Calculated properties

According to r2SCAN, tetragonal GaInB2N4 [I-42m, #121] has a mean electron mass of 0.28 m_e. According to PBEsol, monoclinic Ag2BaSiTe2SSe [Cm, #8] has a mean electron mass of 0.16 m_e. According to PBEsol, HgMg3S3Te [R3m] (remark: doubtful: the gap is so narrow that the bands may be inverted) has a mean electron mass of 0.09 m_e. According to LDA, tetragonal CdNaKTe2 [I-4m2, #119] has a mean electron mass of 0.12 m_e. According to PBEsol, orthorhombic RhAsSe [Pca21, #29] (remark: doubtful) has a mean electron mass of 0.35 m_e. According to r2SCAN, monoclinic AgY2NaSe4 [P2/m, #10] (remark: doubtful) has a mean electron mass of 0.59 m_e. At the r2SCAN level, orthorhombic InB4N3P2 [Imm2, #44] shows a mean electron mass of 0.66 m_e. At the TPSS level, triclinic CsPOBrCl3 [P1, #1] (remark: doubtful) shows a mean electron mass of 3.65 m_e.